DFT results

Compound	Space group	System	Method	Remark	Result
β-silicon nitride	P6_3/m, No. 176	silicon vacancy defect (VSi), charge -1, spin 1/2, about C1 symmetry, nucleus: Si with 4 N at 1.69 to 1.74 Å, 1.69 Å from the atom with the most spin	PBEsol on HSE06 geometries	-	spin-up minus spin-down electron count in the atom's Voronoi cell 0.011 electrons
orthorhombic disilicon dinitride oxide (Si2N2O)	Cmc2_1, No. 36	copper atom occupying a silicon lattice site (CuSi), charge -2, spin 1/2, about C1 symmetry, nucleus: Cu with 1 O at 1.85 Å and 3 N at 1.89 to 2.02 Å, part of the defect and with the most spin	HSE06	-	spin-up minus spin-down electron count in the atom's Voronoi cell 0.759 electrons; net s-electron spin within the atom's projector augmented-wave sphere 0.009 electrons; p contribution to the site's PAW-sphere spin magnetisation 0.009 electrons; atomic d spin population ρd (PAW sphere) 0.728 electrons
monoclinic hafnia	P2_1/c, No. 14	complex formed by an aluminum atom occupying a hafnium lattice site and an oxygen vacancy defect (AlHf–VO), charge 0, spin 1/2, on the O site with 3 Hf at a mean 2.08 Å, about C1 symmetry, nucleus: Hf with 6 O at 2.03 to 2.22 Å, with the most spin	DD-PBE0 on HSE06 geometries	-	spin-up minus spin-down electron count in the atom's Voronoi cell 0.320 electrons
zinc-blende GeSi	F-43m, No. 216	complex formed by a phosphorus atom occupying a germanium lattice site and a silicon vacancy defect (PGe–VSi), an ordered alloy, charge -1, spin 1, about C3v symmetry, nucleus: Si with 4 Ge at 2.40 to 2.43 Å, 2.43 Å from the atom with the most spin, mean of 6 alike	DD-PBE0 on HSE06 geometries	the ground state is unsure	spin-up minus spin-down electron count in the atom's Voronoi cell 0.061 electrons
α-quartz silica	-	chromium atom occupying a silicon lattice site (CrSi), charge -1, spin 3/2, about C2 symmetry, nucleus: Si with 4 O at 1.58 to 1.63 Å, 3.16 Å from the atom with the most spin, mean of 2 alike	DD-PBE0 on HSE06 geometries	-	spin-up minus spin-down electron count in the atom's Voronoi cell 0.006 electrons
silicon-I	-	zinc at a substitutional site (ZnSi), charge 0, spin 1, about C3v symmetry, nucleus: Si with 1 Zn at 2.34 Å and 3 Si at 2.34 Å, 2.34 Å from the atom with the most spin	PBEsol on HSE06 geometries	the ground state is unsure; sensitive to the k-mesh	spin-up minus spin-down electron count in the atom's Voronoi cell 0.019 electrons
zinc-blende gallium arsenide	-	complex formed by an oxygen atom occupying an arsenic lattice site and a gallium vacancy defect (OAs–VGa), charge -1, spin 1/2, about Cs symmetry, nucleus: Ga with 4 As at 2.44 to 2.47 Å, 2.44 Å from the atom with the most spin, mean of 2 alike	PBEsol on HSE06 geometries	-	spin-up minus spin-down electron count in the atom's Voronoi cell 0.009 electrons
monoclinic IGZO (InGaZnO4)	P2/m, No. 10	complex formed by a hafnium atom occupying an indium lattice site and a gallium vacancy defect (HfIn–VGa), Ga and Zn ordered in rows, charge -1, spin 1/2, on the In site with 6 O at a mean 2.19 Å, about C1 symmetry, nucleus: Zn with 4 O at 1.95 to 2.00 Å, 1.96 Å from the atom with the most spin, the higher in isotropic coupling's size of 2 such	PBEsol on HSE06 geometries	-	spin-up minus spin-down electron count in the atom's Voronoi cell 0.022 electrons
4H-silicon carbide	P6_3mc, No. 186	complex formed by the carbon self-interstitial and interstitial hydrogen (C_i–H_i), 4H polytype, charge 0, spin 1/2, about Cs symmetry, nucleus: Si with 4 C at 1.77 to 1.89 Å, 1.77 Å from the atom with the most spin	PBEsol on HSE06 geometries	-	spin-up minus spin-down electron count in the atom's Voronoi cell 0.012 electrons
α-aluminum oxide	R-3c, No. 167	aluminum vacancy defect (VAl), charge +2, spin 3/2, about C1 symmetry, nucleus: Al with 6 O at 1.82 to 2.00 Å, 3.49 Å from the atom with the most spin	PBEsol on HSE06 geometries	a lower, rearranged state exists; the state is in doubt	spin-up minus spin-down electron count in the atom's Voronoi cell -0.005 electrons
rutile SnO2	P42/mnm	N on O's site, charge +3, spin 1, about C1 symmetry, nucleus: Sn with 6 O at 1.98 to 2.31 Å, 2.99 Å from the atom with the most spin	DD-PBE0 on HSE06 geometries	this charge is never the stable one	spin-up minus spin-down electron count in the atom's Voronoi cell 0.012 electrons
w-aluminum nitride	-	complex formed by an oxygen atom occupying a nitrogen lattice site and a nitrogen vacancy defect (ON–VN), charge -1, spin 1/2, about Cs symmetry, nucleus: Al with 4 N at 1.86 to 1.90 Å, 5.2 Å from the atom with the most spin, mean of 2 alike	r²SCAN on HSE06 geometries	-	spin-up minus spin-down electron count in the atom's Voronoi cell 0.010 electrons
monoclinic zirconium dioxide	P2_1/c, No. 14	oxygen vacancy defect (VO), charge +1, spin 1/2, on the O site with 3 Zr at a mean 2.09 Å, about C1 symmetry, nucleus: Zr with 6 O at 2.05 to 2.17 Å, 4.15 Å from the atom with the most spin	r²SCAN on HSE06 geometries	-	spin-up minus spin-down electron count in the atom's Voronoi cell 0.177 electrons
bixbyite indium(III) oxide	Ia-3, No. 206	scandium atom occupying an indium lattice site (ScIn), charge +1, spin 1/2, on the In site with 6 O at a mean 2.19 Å, about C1 symmetry, nucleus: Sc with 6 O at 2.06 to 2.21 Å, part of the defect, 2.19 Å from the atom with the most spin	DD-PBE0 on HSE06 geometries	-	spin-up minus spin-down electron count in the atom's Voronoi cell -0.012 electrons
zinc-blende GaP	F-43m	vacancy of Ga next to a vacancy of P, charge -3, spin 1/2, about Cs symmetry, nucleus: P with 4 Ga at 2.34 to 2.42 Å, 5.77 Å from the atom with the most spin, mean of 2 alike	PBEsol on HSE06 geometries	-	spin-up minus spin-down electron count in the atom's Voronoi cell 0.034 electrons
monoclinic HZO (HfZrO4)	Pc, No. 7	hafnium–oxygen divacancy (VHf–VO), polar orthorhombic phase, Hf and Zr in alternate (001) planes, charge -3, spin 1/2, on the O site with 2 Hf and 1 Zr at a mean 2.11 Å, about C1 symmetry, nucleus: Hf with 6 O at 2.02 to 2.23 Å, 3.54 Å from the atom with the most spin	HSE06	-	spin-up minus spin-down electron count in the atom's Voronoi cell 0.199 electrons; net s-electron spin within the atom's projector augmented-wave sphere 0.003 electrons; p contribution to the site's PAW-sphere spin magnetisation 0.006 electrons; atomic d spin population ρd (PAW sphere) 0.077 electrons